Calculated properties

[r2SCAN shifted to the HSE06 gap] orthorhombic MgSiO3 [Pbcn]: n (E ∥ a, λ = 589 nm) = 1.63, b-axis refractive index at 589 nm = 1.62, RI at 589 nm (along c) = 1.61 [lab value: MgSiO3 (phase not stated): refractive index 1.65 (at 589 nm)]
[r2SCAN+rVV10] triclinic C15H14InNOS [P-1]: occupation n_3p per S atom = 3.8, DOS-weighted average of E − E_VBM over occupied S 3p states = -3.95 eV